Compound; Symmetry; System; Theory; Remark; Calculated smallest direct gap [eV]
CsAlSeTe; Fmmm; +3% uniaxial strain along [010], other dimensions held; SCAN; -; 2.774
SnSiGe2; P-4m2; under uniaxial strain of -2% in the [100] direction; rSCAN; doubtful: the gap is so narrow that the bands may be crossed or inverted; 0.212